With r2SCAN+rVV10, we obtain for the reaction Al(NMe3)* + 3 F* → Al vacancy + AlF3(NMe3)(g) at a top Al atom (originally bonded to 5 F) on α-AlF3(01-12), 5c site (1.92 nm² surface cell) (remark: not checked against measurements) an E_des(etch product) of 5.47 eV.